Calculated properties

We ran GGA-PBE on triclinic YIn2Ga9N12 [P1] and found that its E_mix (ref. InGa3N4 and YGa3N4, both Pm) is 0.532 meV atom⁻¹.